DFT results

Q: What does optB88-vdW//rev-vdW-DF2 give for MoOI2 adsorbed on Si-terminated Mo3Si(110) (remark: the same calculation in rev-vdW-DF2 missed its lab check on binding energies)?
A: The harmonic ΔG<sub>ads</sub> at 200 °C, 10 Pa is -3.06 eV, the harmonic ΔG<sub>ads</sub> at 300 °C, 10 Pa is -2.75 eV and the harmonic ΔG<sub>ads</sub> at 400 °C, 10 Pa is -2.44 eV.

Q: What does RPBE//rev-vdW-DF2 give for AlF on Al/Ir-terminated IrAl(110) (remark: the same calculation in rev-vdW-DF2 missed its lab check on binding energies)?
A: The harmonic ΔG<sub>ads</sub> at 200 °C, 10 Pa is -1.71 eV, the harmonic ΔG<sub>ads</sub> at 300 °C, 10 Pa is -1.48 eV and the harmonic ΔG<sub>ads</sub> at 400 °C, 10 Pa is -1.24 eV.

Task: estimate the optB88-vdW//rev-vdW-DF2 result for cyclo[C(CH<sub>2</sub>CH<sub>3</sub>)(SiH<sub>3</sub>)CHCHCHCH] on Ru/Si-terminated CsCl-type RuSi(110) (remark: the same calculation in rev-vdW-DF2 missed its lab check on binding energies).
Answer: harmonic ΔG<sub>ads</sub> at 200 °C, 10 Pa -0.65 eV, harmonic ΔG<sub>ads</sub> at 300 °C, 10 Pa -0.33 eV and harmonic ΔG<sub>ads</sub> at 400 °C, 10 Pa -0.01 eV

Q: What does RPBE//rev-vdW-DF2 give for TiF3 adsorbed on Al-terminated Al3Ti(110) (remark: the same calculation in rev-vdW-DF2 missed its lab check on binding energies)?
A: The harmonic ΔG<sub>ads</sub> at 200 °C, 10 Pa is -0.15 eV, the harmonic ΔG<sub>ads</sub> at 300 °C, 10 Pa is 0.13 eV and the harmonic ΔG<sub>ads</sub> at 400 °C, 10 Pa is 0.41 eV.

Q: What does rev-vdW-DF2 give for C<sub>2</sub>H<sub>4</sub> on Mo(110) (remark: this method missed its lab check on binding energies)?
A: The harmonic ΔG<sub>ads</sub> at 200 °C, 10 Pa is -0.60 eV, the harmonic ΔG<sub>ads</sub> at 300 °C, 10 Pa is -0.35 eV and the harmonic ΔG<sub>ads</sub> at 400 °C, 10 Pa is -0.09 eV.

Task: estimate the rev-vdW-DF2 result for CH<sub>2</sub>NH on Ir(111) (remark: this method missed its lab check on binding energies).
Answer: harmonic ΔG<sub>ads</sub> at 200 °C, 10 Pa -0.52 eV, harmonic ΔG<sub>ads</sub> at 300 °C, 10 Pa -0.24 eV and harmonic ΔG<sub>ads</sub> at 400 °C, 10 Pa 0.04 eV

Q: What does optB88-vdW//rev-vdW-DF2 give for cyclic CH<sub>2</sub>CH<sub>2</sub>CH<sub>2</sub>CH<sub>2</sub>CH<sub>2</sub>CH<sub>2</sub> adsorbed on the Si-terminated (10-11) surface of hexagonal MoSi<sub>2</sub> (remark: the same calculation in rev-vdW-DF2 missed its lab check on binding energies)?
A: The harmonic ΔG<sub>ads</sub> at 200 °C, 10 Pa is 0.51 eV, the harmonic ΔG<sub>ads</sub> at 300 °C, 10 Pa is 0.73 eV and the harmonic ΔG<sub>ads</sub> at 400 °C, 10 Pa is 0.95 eV.

Task: estimate the rev-vdW-DF2 result for CH<sub>3</sub>CHCH<sub>2</sub> on Ru(10-15) (remark: this method missed its lab check on binding energies).
Answer: harmonic ΔG<sub>ads</sub> at 200 °C, 10 Pa -0.58 eV, harmonic ΔG<sub>ads</sub> at 300 °C, 10 Pa -0.32 eV and harmonic ΔG<sub>ads</sub> at 400 °C, 10 Pa -0.07 eV

Task: estimate the RPBE//rev-vdW-DF2 result for NH<sub>3</sub> adspecies on the Si-terminated (011) surface of IrSi (cell axes b < a < c) (remark: the same calculation in rev-vdW-DF2 missed its lab check on binding energies).
Answer: harmonic ΔG<sub>ads</sub> at 200 °C, 10 Pa 0.33 eV, harmonic ΔG<sub>ads</sub> at 300 °C, 10 Pa 0.55 eV and harmonic ΔG<sub>ads</sub> at 400 °C, 10 Pa 0.77 eV

Task: estimate the rev-vdW-DF2 result for MoOCl<sub>4</sub>* on Si-terminated Mo<sub>5</sub>Si<sub>3</sub>(110) (remark: this method missed its lab check on binding energies).
Answer: harmonic ΔG<sub>ads</sub> at 200 °C, 10 Pa -2.00 eV, harmonic ΔG<sub>ads</sub> at 300 °C, 10 Pa -1.70 eV and harmonic ΔG<sub>ads</sub> at 400 °C, 10 Pa -1.41 eV

Task: estimate the r2SCAN+rVV10//rev-vdW-DF2 result for SiHF3 adsorbed on Si-terminated tetragonal WSi2(112) (remark: the same calculation in rev-vdW-DF2 missed its lab check on binding energies).
Answer: harmonic ΔG<sub>ads</sub> at 200 °C, 10 Pa 0.83 eV, harmonic ΔG<sub>ads</sub> at 300 °C, 10 Pa 1.05 eV and harmonic ΔG<sub>ads</sub> at 400 °C, 10 Pa 1.26 eV

Task: estimate the optB88-vdW//rev-vdW-DF2 result for Al(CH<sub>2</sub>CHCH<sub>2</sub>)I<sub>2</sub> on Al/Rh-terminated RhAl(110) (remark: the same calculation in rev-vdW-DF2 missed its lab check on binding energies; some starts fell apart, so it may be short-lived).
Answer: harmonic ΔG<sub>ads</sub> at 200 °C, 10 Pa -1.91 eV, harmonic ΔG<sub>ads</sub> at 300 °C, 10 Pa -1.61 eV and harmonic ΔG<sub>ads</sub> at 400 °C, 10 Pa -1.31 eV

Q: What does rev-vdW-DF2 give for NO adsorbed on Rh(211) (remark: this method missed its lab check on binding energies)?
A: The harmonic ΔG<sub>ads</sub> at 200 °C, 10 Pa is -1.69 eV, the harmonic ΔG<sub>ads</sub> at 300 °C, 10 Pa is -1.44 eV and the harmonic ΔG<sub>ads</sub> at 400 °C, 10 Pa is -1.21 eV.

Q: What does r2SCAN+rVV10//rev-vdW-DF2 give for SiH<sub>3</sub>N(C(CH<sub>3</sub>)(NCH<sub>3</sub>))(CH<sub>3</sub>) adsorbed on the Cu(111) surface (remark: the same calculation in rev-vdW-DF2 missed its lab check on binding energies; some starts fell apart, so it may be short-lived)?
A: The harmonic ΔG<sub>ads</sub> at 200 °C, 10 Pa is -0.01 eV, the harmonic ΔG<sub>ads</sub> at 300 °C, 10 Pa is 0.31 eV and the harmonic ΔG<sub>ads</sub> at 400 °C, 10 Pa is 0.61 eV.

Q: What does RPBE//rev-vdW-DF2 give for the SiI<sub>3</sub>CH<sub>3</sub>/HfSi(210) adsorption system (Si-terminated surface, crystal axes chosen so that b < c < a) (remark: the same calculation in rev-vdW-DF2 missed its lab check on binding energies; an adsorbate has partly split; some starts fell apart, so it may be short-lived)?
A: The harmonic ΔG<sub>ads</sub> at 200 °C, 10 Pa is 0.57 eV, the harmonic ΔG<sub>ads</sub> at 300 °C, 10 Pa is 0.83 eV and the harmonic ΔG<sub>ads</sub> at 400 °C, 10 Pa is 1.09 eV.

Task: estimate the optB88-vdW//rev-vdW-DF2 result for Al(N(CH3)2)2I adsorbed on Al-terminated Al3Ta(110) (remark: the same calculation in rev-vdW-DF2 missed its lab check on binding energies).
Answer: harmonic ΔG<sub>ads</sub> at 200 °C, 10 Pa -1.60 eV, harmonic ΔG<sub>ads</sub> at 300 °C, 10 Pa -1.28 eV and harmonic ΔG<sub>ads</sub> at 400 °C, 10 Pa -0.95 eV

Q: What does rev-vdW-DF2 give for AlCpCl2 adsorbed on Al/Co-terminated CoAl(110) (remark: this method missed its lab check on binding energies)?
A: The harmonic ΔG<sub>ads</sub> at 200 °C, 10 Pa is -1.75 eV, the harmonic ΔG<sub>ads</sub> at 300 °C, 10 Pa is -1.44 eV and the harmonic ΔG<sub>ads</sub> at 400 °C, 10 Pa is -1.14 eV.

Task: estimate the RPBE//rev-vdW-DF2 result for atomic I adsorbed on Ni/Si-terminated NiSi(010) (axes b < a < c) (remark: the same calculation in rev-vdW-DF2 missed its lab check on binding energies).
Answer: harmonic ΔG<sub>ads</sub> at 200 °C, 10 Pa -1.13 eV, harmonic ΔG<sub>ads</sub> at 300 °C, 10 Pa -0.93 eV and harmonic ΔG<sub>ads</sub> at 400 °C, 10 Pa -0.73 eV

Q: What does rev-vdW-DF2 give for the SiH<sub>4</sub>/TiSi(210) adsorption system (Si-terminated surface, crystal axes chosen so that b < c < a) (remark: this method missed its lab check on binding energies)?
A: The harmonic ΔG<sub>ads</sub> at 200 °C, 10 Pa is 0.06 eV, the harmonic ΔG<sub>ads</sub> at 300 °C, 10 Pa is 0.30 eV and the harmonic ΔG<sub>ads</sub> at 400 °C, 10 Pa is 0.54 eV.

Task: estimate the rev-vdW-DF2 result for SiI<sub>4</sub> adspecies on the Si-terminated (011) surface of PtSi (cell axes b < a < c) (remark: this method missed its lab check on binding energies; a pose with a barely broken bond is lower; some starts fell apart, so it may be short-lived).
Answer: harmonic ΔG<sub>ads</sub> at 200 °C, 10 Pa 0.61 eV, harmonic ΔG<sub>ads</sub> at 300 °C, 10 Pa 0.87 eV and harmonic ΔG<sub>ads</sub> at 400 °C, 10 Pa 1.13 eV

Q: What does r2SCAN+rVV10//rev-vdW-DF2 give for CH<sub>3</sub>CHCH<sub>2</sub>* on Si-terminated CoSi<sub>2</sub>(111) (remark: the same calculation in rev-vdW-DF2 missed its lab check on binding energies)?
A: The harmonic ΔG<sub>ads</sub> at 200 °C, 10 Pa is 0.37 eV, the harmonic ΔG<sub>ads</sub> at 300 °C, 10 Pa is 0.64 eV and the harmonic ΔG<sub>ads</sub> at 400 °C, 10 Pa is 0.91 eV.

Q: What does r2SCAN+rVV10//rev-vdW-DF2 give for CH<sub>3</sub>C(CH<sub>2</sub>)CH<sub>3</sub> on Al/Sc-terminated Al<sub>3</sub>Sc(111) (remark: the same calculation in rev-vdW-DF2 missed its lab check on binding energies)?
A: The harmonic ΔG<sub>ads</sub> at 200 °C, 10 Pa is 0.50 eV, the harmonic ΔG<sub>ads</sub> at 300 °C, 10 Pa is 0.74 eV and the harmonic ΔG<sub>ads</sub> at 400 °C, 10 Pa is 0.97 eV.

Q: What does rev-vdW-DF2 give for WO<sub>2</sub>Br<sub>2</sub> on W(110) (remark: this method missed its lab check on binding energies; a bond is so stretched that an adsorbate may be little more than its pieces)?
A: The harmonic ΔG<sub>ads</sub> at 200 °C, 10 Pa is -3.33 eV, the harmonic ΔG<sub>ads</sub> at 300 °C, 10 Pa is -3.04 eV and the harmonic ΔG<sub>ads</sub> at 400 °C, 10 Pa is -2.75 eV.

Q: What does optB88-vdW//rev-vdW-DF2 give for NH<sub>3</sub> on a C54 TiSi<sub>2</sub>(131) surface terminated by both Si and Ti atoms (indexed with a < b < c) (remark: the same calculation in rev-vdW-DF2 missed its lab check on binding energies)?
A: The harmonic ΔG<sub>ads</sub> at 200 °C, 10 Pa is -0.38 eV, the harmonic ΔG<sub>ads</sub> at 300 °C, 10 Pa is -0.17 eV and the harmonic ΔG<sub>ads</sub> at 400 °C, 10 Pa is 0.04 eV.

Task: estimate the optB88-vdW//rev-vdW-DF2 result for AlHBr<sub>2</sub> on Al-terminated γ-TiAl(110) (remark: the same calculation in rev-vdW-DF2 missed its lab check on binding energies).
Answer: harmonic ΔG<sub>ads</sub> at 200 °C, 10 Pa -0.73 eV, harmonic ΔG<sub>ads</sub> at 300 °C, 10 Pa -0.47 eV and harmonic ΔG<sub>ads</sub> at 400 °C, 10 Pa -0.20 eV

Q: What does r2SCAN+rVV10//rev-vdW-DF2 give for AlH<sub>3</sub>(N(CH<sub>3</sub>)<sub>3</sub>)/Ni(111) (remark: the same calculation in rev-vdW-DF2 missed its lab check on binding energies)?
A: The harmonic ΔG<sub>ads</sub> at 200 °C, 10 Pa is -1.97 eV, the harmonic ΔG<sub>ads</sub> at 300 °C, 10 Pa is -1.71 eV and the harmonic ΔG<sub>ads</sub> at 400 °C, 10 Pa is -1.45 eV.

Task: estimate the rev-vdW-DF2 result for HBr adsorbed on Mo/N-terminated β-Mo2N(001) (remark: this method missed its lab check on binding energies; some starts fell apart, so it may be short-lived).
Answer: harmonic ΔG<sub>ads</sub> at 200 °C, 10 Pa 0.49 eV, harmonic ΔG<sub>ads</sub> at 300 °C, 10 Pa 0.70 eV and harmonic ΔG<sub>ads</sub> at 400 °C, 10 Pa 0.91 eV

Task: estimate the r2SCAN+rVV10//rev-vdW-DF2 result for CH<sub>3</sub>C(NH)NH<sub>2</sub> on Co(0001) (remark: the same calculation in rev-vdW-DF2 missed its lab check on binding energies).
Answer: harmonic ΔG<sub>ads</sub> at 200 °C, 10 Pa -0.20 eV, harmonic ΔG<sub>ads</sub> at 300 °C, 10 Pa 0.10 eV and harmonic ΔG<sub>ads</sub> at 400 °C, 10 Pa 0.39 eV

Task: estimate the RPBE//rev-vdW-DF2 result for HN(CH<sub>3</sub>)<sub>2</sub> on Ni-terminated delta-Ni<sub>2</sub>Si(100) (axes b < a < c) (remark: the same calculation in rev-vdW-DF2 missed its lab check on binding energies).
Answer: harmonic ΔG<sub>ads</sub> at 200 °C, 10 Pa 0.52 eV, harmonic ΔG<sub>ads</sub> at 300 °C, 10 Pa 0.77 eV and harmonic ΔG<sub>ads</sub> at 400 °C, 10 Pa 1.02 eV

Q: What does rev-vdW-DF2 give for Ti(C<sub>6</sub>H<sub>6</sub>)<sub>2</sub> on N/Ti-terminated TiN(100) (remark: this method missed its lab check on binding energies)?
A: The harmonic ΔG<sub>ads</sub> at 200 °C, 10 Pa is 0.35 eV, the harmonic ΔG<sub>ads</sub> at 300 °C, 10 Pa is 0.61 eV and the harmonic ΔG<sub>ads</sub> at 400 °C, 10 Pa is 0.87 eV.